First-principles data

Calculations on copper mercury indium telluride (CuHgInTe3) in No. 20 (temperature: 300, mass of: Cu, mass: 157.7) with Boltzmann equation in r2SCAN, with Cu's mass set to 157.7 (remark: without scattering by electrons) yield a b-axis lattice thermal conductivity at room temperature (BTE, r2SCAN) with the atomic mass of one element changed of 1.71 W/m-K and a phonon thermal conductivity in the c direction at room temperature from the BTE with r2SCAN force constants and one element assigned a different mass of 1.68 W/m-K. Calculations on platinum indium selenide (Pt2InSe3) in No. 164 (temperature: 300, mass of: Se, mass: 195.0) with Boltzmann equation in r2SCAN, with Se's mass set to 195 (remark: without scattering by electrons; metallic, and in good metals electrons carry most of the heat; the lattice part leaves out scattering by electrons, so may be too high) yield a b-axis lattice thermal conductivity at room temperature (BTE, r2SCAN) with the atomic mass of one element changed of 2.01 W/m-K and a phonon thermal conductivity in the c direction at room temperature from the BTE with r2SCAN force constants and one element assigned a different mass of 0.70 W/m-K. Calculations on SnHgCu2TeS3 in No. 8 (temperature: 300, mass of: Hg, mass: 69.7) with Boltzmann equation in r2SCAN, with Hg's mass set to 69.7 (remark: without scattering by electrons) yield a b-axis lattice thermal conductivity at room temperature (BTE, r2SCAN) with the atomic mass of one element changed of 2.81 W/m-K and a phonon thermal conductivity in the c direction at room temperature from the BTE with r2SCAN force constants and one element assigned a different mass of 2.21 W/m-K. Calculations on Y2SiS in No. 141 (temperature: 300, mass of: S, mass: 79.0) with Boltzmann equation in r2SCAN, with S's mass set to 79 (remark: without scattering by electrons; metallic, and in good metals electrons carry most of the heat; the lattice part leaves out scattering by electrons, so may be too high) yield a b-axis lattice thermal conductivity at room temperature (BTE, r2SCAN) with the atomic mass of one element changed of 21.24 W/m-K and a phonon thermal conductivity in the c direction at room temperature from the BTE with r2SCAN force constants and one element assigned a different mass of 19.26 W/m-K. With Boltzmann equation in r2SCAN, with Ge's mass set to 300, we obtain for HgCuAgGeTe4 in No. 82 (temperature: 300, mass of: Ge, mass: 300.0) (remark: without scattering by electrons) a b-axis lattice thermal conductivity at room temperature (BTE, r2SCAN) with the atomic mass of one element changed of 1.40 W/m-K and a phonon thermal conductivity in the c direction at room temperature from the BTE with r2SCAN force constants and one element assigned a different mass of 1.32 W/m-K. With Boltzmann equation in r2SCAN+rVV10, with S's mass set to 127.6, we obtain for Zr3Te4S2 in No. 12 (temperature: 300, mass of: S, mass: 127.6) (remark: without scattering by electrons; metallic, and in good metals electrons carry most of the heat; the lattice part leaves out scattering by electrons, so may be too high) a b-axis lattice thermal conductivity at room temperature (BTE, r2SCAN) with the atomic mass of one element changed of 7.75 W/m-K and a phonon thermal conductivity in the c direction at room temperature from the BTE with r2SCAN force constants and one element assigned a different mass of 0.94 W/m-K. Calculations on Mg2VO3 in P-3m1 (temperature: 300, mass of: V, mass: 24.3) with Boltzmann equation in r2SCAN, with V's mass set to 24.3 (remark: without scattering by spins) yield a b-axis lattice thermal conductivity at room temperature (BTE, r2SCAN) with the atomic mass of one element changed of 41.57 W/m-K and a phonon thermal conductivity in the c direction at room temperature from the BTE with r2SCAN force constants and one element assigned a different mass of 43.21 W/m-K. With Boltzmann equation in r2SCAN+rVV10, with Mg's mass set to 65.4, we obtain for magnesium manganese telluride (MgMnTe2) in No. 115 (temperature: 300, mass of: Mg, mass: 65.4) (remark: without scattering by spins) a b-axis lattice thermal conductivity at room temperature (BTE, r2SCAN) with the atomic mass of one element changed of 8.83 W/m-K and a phonon thermal conductivity in the c direction at room temperature from the BTE with r2SCAN force constants and one element assigned a different mass of 9.23 W/m-K. With Boltzmann equation in r2SCAN+rVV10, with Ga's mass set to 200, we obtain for praseodymium gallium telluride (Pr3GaTe2) in No. 12 (temperature: 300, mass of: Ga, mass: 200.0) (remark: without scattering by electrons; metallic, and in good metals electrons carry most of the heat; the lattice part leaves out scattering by electrons, so may be too high) a b-axis lattice thermal conductivity at room temperature (BTE, r2SCAN) with the atomic mass of one element changed of 7.77 W/m-K and a phonon thermal conductivity in the c direction at room temperature from the BTE with r2SCAN force constants and one element assigned a different mass of 9.70 W/m-K. Calculations on scandium chromium oxide (Sc3CrO6) in No. 148 (temperature: 300, mass of: Cr, mass: 192.2) with Boltzmann equation in r2SCAN, with Cr's mass set to 192.2 (remark: without scattering by spins) yield a b-axis lattice thermal conductivity at room temperature (BTE, r2SCAN) with the atomic mass of one element changed of 14.95 W/m-K and a phonon thermal conductivity in the c direction at room temperature from the BTE with r2SCAN force constants and one element assigned a different mass of 13.90 W/m-K. With Boltzmann equation in r2SCAN+rVV10, with Sc's mass set to 200, we obtain for scandium telluride (ScTe2) in No. 164 (temperature: 300, mass of: Sc, mass: 200.0) (remark: without scattering by electrons; metallic, and in good metals electrons carry most of the heat; the lattice part leaves out scattering by electrons, so may be too high) a b-axis lattice thermal conductivity at room temperature (BTE, r2SCAN) with the atomic mass of one element changed of 4.42 W/m-K and a phonon thermal conductivity in the c direction at room temperature from the BTE with r2SCAN force constants and one element assigned a different mass of 1.15 W/m-K. With Boltzmann equation in r2SCAN, with Y's mass set to 175, we obtain for pyrochlore Mn2Y2O7 (temperature: 300, mass of: Y, mass: 175.0) (remark: without scattering by spins) a b-axis lattice thermal conductivity at room temperature (BTE, r2SCAN) with the atomic mass of one element changed of 5.60 W/m-K and a phonon thermal conductivity in the c direction at room temperature from the BTE with r2SCAN force constants and one element assigned a different mass of 5.60 W/m-K. With Boltzmann equation in r2SCAN, with Mn's mass set to 40.1, we obtain for calcium manganese oxide (Ca4MnO5) in No. 166 (temperature: 300, grain: 50, mass of: Mn, mass: 40.1) (remark: without scattering by spins) a b-axis lattice thermal conductivity at room temperature (BTE, r2SCAN) with the atomic mass of one element changed of 7.12 W/m-K, a phonon thermal conductivity in the c direction at room temperature from the BTE with r2SCAN force constants and one element assigned a different mass of 5.10 W/m-K and an average lattice thermal conductivity at room temperature for a grain size of 50 nm (BTE, r2SCAN, atomic mass of one element modified) of 4.95 W/m-K. With Boltzmann equation in r2SCAN, with Au's mass set to 127.6, we obtain for yttrium gold telluride (Y5AuTe4) in No. 87 (temperature: 300, mass of: Au, mass: 127.6) (remark: without scattering by electrons; metallic, and in good metals electrons carry most of the heat; the lattice part leaves out scattering by electrons, so may be too high) a b-axis lattice thermal conductivity at room temperature (BTE, r2SCAN) with the atomic mass of one element changed of 7.27 W/m-K and a phonon thermal conductivity in the c direction at room temperature from the BTE with r2SCAN force constants and one element assigned a different mass of 12.60 W/m-K. Calculations on hafnium palladium carbide (Hf4PdC3) in No. 194 (temperature: 300, grain: 20, mass of: Pd, mass: 4.0) with Boltzmann equation in r2SCAN+rVV10, with Pd's mass set to 4 (remark: without scattering by electrons; metallic, and in good metals electrons carry most of the heat; the lattice part leaves out scattering by electrons, so may be too high) yield a b-axis lattice thermal conductivity at room temperature (BTE, r2SCAN) with the atomic mass of one element changed of 30.78 W/m-K, a phonon thermal conductivity in the c direction at room temperature from the BTE with r2SCAN force constants and one element assigned a different mass of 8.80 W/m-K and an average lattice thermal conductivity at room temperature for a grain size of 20 nm (BTE, r2SCAN, atomic mass of one element modified) of 5.98 W/m-K. Calculations on rock-salt MnO in Fm-3m (temperature: 300, mass of: O, mass: 127.6) with Boltzmann equation in r2SCAN+rVV10, with O's mass set to 127.6 (remark: without scattering by spins) yield a b-axis lattice thermal conductivity at room temperature (BTE, r2SCAN) with the atomic mass of one element changed of 7.06 W/m-K and a phonon thermal conductivity in the c direction at room temperature from the BTE with r2SCAN force constants and one element assigned a different mass of 7.06 W/m-K.